Calculated properties

With rev-vdW-DF2, we obtain for Zr6CuBi2 [P-62m] (remark: doubtful: it includes the strain energy of another functional's geometry) an E_f of -0.32 eV/atom. Calculations on Mn3Fe3Pt2Ni4 [P2/m] with SevenNet-l3i5 (machine-learned potential) (remark: doubtful: it relaxed to a cell whose proportions differ from the given one's by over 8%) yield an E_f of -0.11 eV/atom. Calculations on LiVIrAl [F-43m] with SCAN+rVV10 yield an E_f of -0.78 eV/atom. Calculations on C₂Cl₄N₃Sb [#63] with DFT-r2SCAN (remark: doubtful: it includes the strain energy of another functional's geometry) yield an E_f of -0.05 eV/atom. With PET-OMat-S (machine-learned potential), we obtain for TiPd₅Si [#123] an E_f of -0.69 eV/atom. With DFT-HSE06, we obtain for LuTeSe₂O [#129] (remark: doubtful: it includes the strain energy of another functional's geometry) an E_f of -1.54 eV/atom. With DFT-HSE06, we obtain for Al₇PN₂Sb₄ [#160] (remark: doubtful: it includes the strain energy of another functional's geometry) an E_f of -0.16 eV/atom. Calculations on Ti4C3Pb [R-3m] with DFT-r2SCAN yield an E_f of -0.88 eV/atom. With DFT-PBEsol, we obtain for CaBeSe₂ [#122] an E_f of -1.25 eV/atom. Calculations on NbTi₂SiC₄ [#156] with SCAN (remark: doubtful: it includes the strain energy of another functional's geometry) yield an E_f of -0.19 eV/atom. Calculations on NbRuSi [#189] with DFT (LDA) (remark: doubtful: it includes the strain energy of another functional's geometry) yield an E_f of -0.67 eV/atom. Calculations on K₂PdS₂ [#36] with vdW-DF-C09 yield an E_f of -1.17 eV/atom. With DFT-r2SCAN, we obtain for Al6AsP5 [Cm] an E_f of -0.73 eV/atom. Calculations on MgBi₂O₄ [#12] with DFT-HSE06 yield an E_f of -1.41 eV/atom. Calculations on SnPt₂S₂Se₄ [#156] with r2SCAN+rVV10 yield an E_f of -0.46 eV/atom. With BEEF-vdW, we obtain for V₅Zn₂Al [#139] an E_f of -0.06 eV/atom.